DFT results

Q: What does DFT (PBE) give for ZnO in F-43m?
A: The unit-cell edge length a is 4.619 Å, the density is 5.486 g/cm^3, the mean nearest-neighbour distance is 2.000 Å, the shortest Zn–neighbor distance in the first coordination shell is 2.000 Å and the longest Zn–X distance (X = first-shell neighbor) is 2.000 Å.
Experiment gives ZnO (F-43m) a = 4.47 Å (zinc-blende). Experiment gives ZnO (hexagonal, P63mc) a density of 5606 kg/m³ (293 K).

Task: estimate the DFT (r2SCAN) result for SnGe5Si2 in P3m1.
Answer: unit-cell edge length a 4.036 Å, unit cell dimension c 13.31 Å, density 4.757 g/cm^3, mean nearest-neighbour distance 2.451 Å, shortest Sn–neighbor distance in the first coordination shell 2.551 Å and longest Sn–X distance (X = first-shell neighbor) 2.634 Å